When Ti2Rh4Ni2B (I4/mmm) (-1% uniaxial strain along [110]) is calculated with r2SCAN, the lattice parameter along the a axis is 5.530 Å, the cell parameter along the c axis is 7.400 Å, the volumetric mass density is 9.329 g/cc, the mean nearest-neighbour (NN) spacing is 2.133 Å, the shortest Ti–neighbor distance in the first coordination shell is 2.682 Å and the maximum distance from Ti to its first-shell neighbors is 2.766 Å.

We ran HSE06 on Mg4ZnSeTe4 (Cm) (+2.25% biaxial strain in the (001) plane, other dimensions held) (remark: doubtful) and found that its harmonic average of the effective mass of holes over crystal directions is 0.422 m0.

When Y4Hf3Zr3O18 (Cm) (at 2.5 GPa) is calculated with HSE06, the calculated lowest direct bandgap is 4.521 eV and the harmonic average of the effective mass of holes over crystal directions is 1.289 m0.

When Co2Cu3In5 (P3m1) is calculated with PBEsol, the magnetization M is 0.2 μ_B/atom.